First-principles data

PdNb2S4TeSe (Cm); HSE06+D3(BJ); density of states within about 0.4 eV of the Fermi level 0.123 states/eV per atom; energy of mixing from PdNb2S4Se2 and PdNb2S4Te2 in the C2/m structure -0.159 meV/atom